formula	space group	system	functional	electronic DOS in a window of about ±0.2 eV centered on the Fermi energy [states/eV per atom]
Ru3Rh	Imm2	(100) surface, 6.7 Å film	HSEsol	0.707
MgCu₂In	-	(110)-cut slab, about 11 Å thick	r2SCAN meta-GGA	0.285